Calculated properties

Calculations on Mg$_4$ZnS$_4$Se (R3m) with HSE yield a theoretical band gap E$_g$ of 3.3 eV.

Calculations on VIn$_2$AlO$_6$ (R3) with HSE12s yield a theoretical band gap E$_g$ of 3.1 eV.

With MACE-MPA-0 (machine-learned potential), we obtain for Nb3B2 (P4/mbm) (+2.4% biaxial strain in the (001) plane, other dimensions held) a total energy per atom referenced to zero strain of 28.17 meV per atom and a direction-averaged in-plane stress σ$_{ip}$ (positive for tension) of 13.70 GPa.

Calculations on Cu$_2$Cr$_3$SbS$_8$ (R-3m) with PBEsol+SOC yield a DOS near E$_F$ (about ±0.4 eV) of 0.377 states/eV per atom, a max. atomic spin moment m$_s$ of 2.810 μB and a highest atom-resolved orbital moment m$_L$ in absolute value of 0.023 μB.

Calculations on MoRu (R-3m) with RPA@PBEsol (remark: doubtful: it includes the strain energy of another functional's geometry) yield an enthalpy of formation of 0.2 eV/atom.

With HSE, we obtain for Sr8Sn3GeP8 (P1) a theoretical minimum vertical band gap of 1.138 eV.

With MGGAC, we obtain for BaAg$_2$C$_2$O$_6$ (P-3) (on the lattice of PbAg2C2O6) an electron band mass of 0.70 m0.

With optB88-vdW, we obtain for B1 strontia a G$_{Hill}$ of 62.63 GPa, a VRH Young's modulus of 153.8 GPa, a single-crystal elastic constant C11 of 190.2 GPa, a single-crystal elastic constant C44 of 57.01 GPa and a transverse wave speed c$_T$ in a polycrystalline solid of 3.553 km s⁻¹. When it is measured, the shear modulus is 59 GPa (rocksalt), the Young's modulus is 143 GPa (cubic, polycrystal, 293 K), the C11 is 160.1 GPa (cubic, single crystal, 300 K), the C44 is 59.5 GPa (single crystal, 200 K) and the transverse speed of sound is 3.435 km/s (rock salt, single crystal, 298 K, Hill average from single-crystal constants, ultrasonic pulse).